| compound | space group | system | functional | Seebeck coefficient at 600 K (doping 1e+18 per cm³) [μV/K] | Seebeck coefficient at 600 K (doping 1e+19 per cm³) [μV/K] | Seebeck coefficient at 600 K (doping 1e+20 per cm³) [μV/K] | Seebeck coefficient at 600 K (doping 1e+21 per cm³) [μV/K] |
|---|---|---|---|---|---|---|---|
| CdSO4 | Cmcm | holes | r2SCAN+SOC | 719 | 522 | 329 | 164 |